First-principles data

Crystal & Symmetry & Theory & Result \\
\hline
NH4PbCl3 & R3 & r2SCAN & heat of formation -0.9 eV atom⁻¹ \\
La6AgAl & I4/mmm & r2SCAN & stiffness matrix element C11 67.7 GPa; stiffness matrix element C12 19.4 GPa; stiffness matrix element C13 28.6 GPa; stiffness matrix element C33 51.6 GPa; stiffness matrix element C44 22.8 GPa; stiffness matrix element C66 14.7 GPa \\
YHf2Cu4Si4 & Immm, #71 & r2SCAN & ⟨ε_2^inter⟩ (800–2500 nm) 22 \\
Ti2Pt2GaAl & P-6m2, #187 & r2SCAN & V_zz(Ti) -3.97 ×10²¹ V/m²; EFG asymmetry (Ti) 0.00; Ti quadrupolar coupling constant C_Q (absolute value) 23.7 MHz; highest pure quadrupole resonance frequency of titanium 5.08 MHz; V_zz(Ga) 9.54 ×10²¹ V/m²; EFG asymmetry (Ga) 0.00 \\
HgB12H12 & C2/c, #15 & r2SCAN & E above hull 7 meV per atom; cohesive energy per atom 4.22 eV atom⁻¹; D_calc 2.31 g/cm^3; heat of formation with spin-orbit effects included -0.111 eV atom⁻¹ \\
Tl3Fe2PaO6 & P-3m1, #164 & r2SCAN+U & m_e* 1.10 mₑ \\
Ba2Ni5Sn4 & C2/m & r2SCAN & Ba 5p electron count per atom (filled states) 6.0; occupied Ba 5p band centre relative to E_F -13.79 eV; Ni 3d electron count per atom (filled states) 8.9; occupied Ni 3d band centre relative to E_F -1.70 eV; Sn 5s electron count per atom (filled states) 1.6; occupied Sn 5s band centre relative to E_F -7.52 eV \\
La2RhCu3 & Pmm2, #25 & r2SCAN & V_zz(Rh) 6.18 ×10²¹ V/m²; EFG asymmetry (Rh) 0.21 \\